Calculated properties

ordered Zr<sub>2</sub>In<sub>0.5</sub>Ga<sub>0.5</sub> [C2/m] by SevenNet-0 (machine-learned potential) (remark: doubtful: it relaxed to a cell whose proportions differ from the given one's by over 8%) => lowest zone-center optical phonon frequency (negative if imaginary) 39.62 cm⁻¹
Co2NiCuAl4 [Pmm2] by HSE06 => lowest zone-center optical phonon frequency (negative if imaginary) 71.61 cm⁻¹
HfZnO<sub>3</sub> [R3c] by PET-OMat-S (machine-learned potential) => lowest zone-center optical phonon frequency (negative if imaginary) 55.83 cm⁻¹
Li2Ta2SeO3 [P3m1] by PBEsol => lowest zone-center optical phonon frequency (negative if imaginary) -85.52 cm⁻¹